| crystal | case | method | remark | result |
|---|---|---|---|---|
| amorphous gallium zinc oxide with an atomic Ga:Zn ratio of 1:2 | Zn atom (neighbours O at 1.94, 1.95 and 2.01 Å; nearest metal Zn at 2.90 Å; 3.78 Å from the defect) at an O vacancy holding one H (charge 0; as H on metal; the missing O was bonded to 1 Ga and 3 Zn; nearest metals Zn at 1.7 Å, Zn at 1.9 Å, Zn at 2.3 Å, Ga at 2.7 Å and Zn at 3.3 Å) | HSE06 on r²SCAN geometries | a learned potential made the glass; this form is never the stable one in HSE06 | net s spin on the atom (in its PAW sphere) 0.028 electrons; net p spin on the atom (in its PAW sphere) 0.027 electrons; net d spin on the atom (in its PAW sphere) 0.006 electrons |
| wurtzite CoO(0001) with 5.7 bridging OH per nm² (a model of native cobalt oxide) | reaction Ru(EtCp)2 → C14H17Ru* + H* (by C-H scission, and then H2O leaves to the gas; Ru(EtCp)2 = bis(ethylcyclopentadienyl)ruthenium) at a full inhibitor layer of acetylacetone (enol) (bound by Hacac + OH* → C5H7O2* + H2O; 2.8 per nm²), less one molecule per cell,, supercell area of 1.40 nm² | r²SCAN+rVV10 | not checked against measurements | reaction energy (from the separated reactants to the adsorbed products) 0.18 eV; reaction energy (from the separated reactants to the separated products) 1.14 eV |
| amorphous HfO2 with a surface OH density of 6.7 nm⁻² | C atom (bonded to H and 2 C; one of 5 alike) of intact adsorbed aniline, adsorbate coverage of 0.84 per nm² | r²SCAN ΔSCF on r²SCAN+rVV10 geometries | its lab check passed, but had no case like this; one small patch, and a learned potential made the glass | core-level C 1s binding energy (from the vacuum level of the adsorbate-free surface, calibrated to one measured line) 289.46 eV |
| a-InGaZnO (In:Ga:Zn = 3:1:2) | Zn atom (bonded to 4 O; 3.41 Å from the defect) at an O vacancy holding one H (charge -1; as H on metal; the missing O was bonded to 2 In and 1 Ga; nearest metals Ga at 1.8 Å, In at 2.2 Å, In at 2.4 Å, Ga at 3.4 Å and Zn at 3.5 Å) | HSE06 on r²SCAN geometries | such values missed their lab check; a learned potential made the glass; it may ionize in a larger cell; metals trap two of the electrons, and in HSE06 such forms are almost never as stable as charge +1 | quadrupole coupling C_Q of ⁶⁷Zn 15.1 MHz |